r2SCAN+D3(BJ) predicts that cesium gold silver chloride (CsAuAgCl3) (space group Ama2) (+2.4% biaxial strain parallel to (001)) has a theoretical band gap of 2.43 eV.
HSE06@PBE gives tin zinc fluoride (Sn2ZnF6) (space group Immm) a theoretical band gap of 4.08 eV.
PBEsol predicts that SnCdSSe (space group R3m) has a theoretical band gap of 0.48 eV.
HSE06@PBE gives RbLiTa2O6 (space group Fm-3m) (at 5 GPa) a theoretical band gap of 4.04 eV.
PBE gives PtNi3SiGe3 (space group Pm) (ε = -2.4% along [001], all other strain components zero) a theoretical band gap of 0.00 eV.
PBEsol predicts that CuAu-type CuInSe2 (-2% biaxial strain parallel to (001)) has a theoretical band gap of 0.00 eV. Experimentally, CuInSe2 (phase not stated) has a band gap of 1.04 eV (direct, p-type).
r2SCAN gives the In-Sn compound InSn3 (space group Fm-3m) (uniaxial strain ε = +0.8% along [111]) a theoretical band gap of 0.00 eV.
AM05 gives Ni4AgCuSn2 (space group R-3m) (+1.5% uniaxial strain along [0001]) a theoretical band gap of 0.00 eV.